Simulation summary

Q: What does r2SCAN meta-GGA give for monoclinic Pb4SSe2Te (P2/m)?
A: The energy of formation is -0.61 eV per atom.

Q: What does DFT (PBEsol) give for rhombohedral Hf2V3Ni (R-3m)?
A: The energy of formation is -0.18 eV per atom.

Task: estimate the DFT-LDA result for tetragonal SrMgZn5 (I-4m2) (remark: doubtful: it includes the strain energy of another functional's geometry).
Answer: energy of formation -0.15 eV per atom

Q: What does r2SCAN meta-GGA give for CaLa2Ir (R-3m)?
A: The energy of formation is -0.48 eV per atom.

Task: estimate the HSE06 hybrid DFT result for rhombohedral Sc2Cd2C (R-3m) (remark: doubtful: it includes the strain energy of another functional's geometry).
Answer: energy of formation -0.44 eV per atom

Task: estimate the DFT-LDA result for trigonal ordered Hf0.2Zr0.8Se2 (P-3m1) (remark: doubtful: it includes the strain energy of another functional's geometry).
Answer: energy of formation -1.33 eV per atom

Task: estimate the DFT (PBEsol) result for tetragonal Hf8Rh2AgAu (I4/mmm).
Answer: energy of formation -0.45 eV per atom

Q: What does r2SCAN meta-GGA give for Ca2PdO4 (Cmmm)?
A: The energy of formation is -2.14 eV per atom.

Q: What does r2SCAN meta-GGA give for rhombohedral InGa3TiSb5 (R3m)?
A: The energy of formation is -0.14 eV per atom.

Q: What does r2SCAN meta-GGA give for cubic LiAu2Si (Fm-3m)?
A: The energy of formation is -0.24 eV per atom.

Q: What does HSE06 hybrid DFT give for cubic BeZn3S4 (P-43m) (remark: doubtful: it includes the strain energy of another functional's geometry)?
A: The energy of formation is -0.98 eV per atom.

Task: estimate the DFT-LDA result for rhombohedral FrRuF6 (R-3) (remark: doubtful: it includes the strain energy of another functional's geometry).
Answer: energy of formation -2.27 eV per atom

Q: What does r2SCAN meta-GGA give for trigonal TiTa2V3C3 (P3m1)?
A: The energy of formation is -0.62 eV per atom.

Task: estimate the BEEF-vdW result for LiSnAs (R-3m).
Answer: energy of formation -0.38 eV per atom

Q: What does r2SCAN meta-GGA give for TaGe (Cmcm)?
A: The energy of formation is -0.05 eV per atom.

Task: estimate the DFT (PBEsol) result for monoclinic Ti5Al2 (C2/m).
Answer: energy of formation -0.27 eV per atom

Task: estimate the RPA@r2SCAN result for HfTiNbAu (P4mm).
Answer: energy of formation -0.24 eV per atom

Task: estimate the BEEF-vdW result for tetragonal RhAgCu4 (P4/mmm).
Answer: energy of formation 0.07 eV per atom

Task: estimate the vdW-DF3-opt1 result for orthorhombic ordered Hg0.5Zn0.5S (Pna2_1).
Answer: energy of formation -0.54 eV per atom

Task: estimate the PET-OMat-S (machine-learned potential) result for Pb6Se2S3 (C2).
Answer: energy of formation -0.41 eV per atom

Q: What does DFT (PBEsol) give for monoclinic InGa2AlAsSb3 (Cm)?
A: The energy of formation is -0.15 eV per atom.

Q: What does DFT (PBEsol) give for orthorhombic Ti3Sn (Cmcm)?
A: The energy of formation is -0.36 eV per atom.

Q: What does HSE06 hybrid DFT give for TiRu2RhAl2 (Cmmm)?
A: The energy of formation is -1.10 eV per atom.

Q: What does DFT (PBEsol) give for monoclinic MgCdHg2Se4 (Pm)?
A: The energy of formation is -0.54 eV per atom.